r2SCAN predicts that Mn on Ti's site in anatase TiO2 in I41/amd (net spin 2 μB at charge +1 and 3 μB at charge 0) (remark: the same atoms are lower as another defect; the spin is unsure; may be a broken-symmetry spin state) has a configuration coordinate displacement ΔQ for the +1/0 transition of 2.00 amu^½ Å and a largest atomic displacement between the +1 and 0 charge states of 0.20 Å.

HISS predicts that a pair made of a N-for-O substitution and a Ta-for-Hf substitution in m-hafnium oxide (at the O site with 3 Hf neighbors (average distance 2.08 Å), spin moment 1 μB in the +3 charge state and 0 μB in the +2 charge state, with the +3 charge state in a metastable structure) (remark: one charge is never the lowest (negative U); the pair isn't bound at some charges) has a configuration coordinate displacement ΔQ for the +3/+2 transition of 2.77 amu^½ Å and a largest atomic displacement between the +3 and +2 charge states of 0.16 Å.